Computed values

4H-silicon carbide, cadmium-for-silicon substitution, on the hexagonal site of Si, net spin 3 μB at charge +1 and 2 μB at charge 0; HISS (remark: such values missed their lab check); emission bandwidth at 0 K for electron capture by a center of charge +1 0.36 eV; FWHM at 0 K of the luminescence from hole capture by a centre of charge 0 0.34 eV